Computed values

At the GFN1-xTB (tight binding) level, ordered Ga$_{0.5}$Al$_{0.5}$P in P$\bar{4}$m2, no. 115 (+1.5% uniaxial deformation along [100]) shows a ΔE vs. the undeformed cell of 1.516 meV atom⁻¹ and a uniaxial stress (+ tensile, − compressive) of 1.468 GPa.
According to PBEsol, Br$_{6}$InK$_{2}$Tl$_{3}$ in C2, no. 5 (+1% isotropic strain within the (001) plane) has a ΔE vs. the undeformed cell of 0.360 meV atom⁻¹ and an avg. in-plane stress (+ = tension) of 0.164 GPa.
According to r2SCAN, Ag$_{3}$O$_{4}$P in P$\bar{3}$m1, no. 164 (+1% [11$\bar{2}$0] uniaxial strain, lateral dimensions fixed) has a ΔE vs. the undeformed cell of 0.602 meV atom⁻¹ and a uniaxial stress (+ tensile, − compressive) of 1.385 GPa.
According to optPBE-vdW, TeSe2 in C2/m (+1% uniaxial strain along [001]) has a ΔE vs. the undeformed cell of 0.349 meV atom⁻¹ and a uniaxial stress (+ tensile, − compressive) of 0.381 GPa.
At the r2SCAN+D3(BJ)-ATM+SOC level, AcH$_{6}$Rh in R$\bar{3}$m, no. 166 (-1% isotropic strain within the (0001) plane) shows a ΔE vs. the undeformed cell of 0.940 meV atom⁻¹ and an avg. in-plane stress (+ = tension) of -1.526 GPa.
At the PET-MAD-S 1.6 (machine-learned potential) level, ordered In$_{0.75}$Ga$_{0.25}$P$_{0.5}$As$_{0.5}$ in Amm2, no. 38 (shear strain of +2.25% between the [100] and [010] directions) shows a ΔE vs. the undeformed cell of 0.855 meV atom⁻¹ and a shearing stress of 0.463 GPa.
At the PET-OMat-S+D3(BJ) (machine-learned potential) level, Zr3S2Se4 in R3 (-2% uniaxial strain along [0001]) shows a ΔE vs. the undeformed cell of 1.694 meV atom⁻¹ and a uniaxial stress (+ tensile, − compressive) of -1.134 GPa.
At the PET-MAD-S 1.6+D3(BJ) (machine-learned potential) level, AlHg$_{2}$LiSe$_{4}$ in I$\bar{4}$, no. 82 ((110) in-plane biaxial strain of +3%, no out-of-plane cell relaxation) shows a ΔE vs. the undeformed cell of 14.19 meV atom⁻¹ and an avg. in-plane stress (+ = tension) of 2.763 GPa.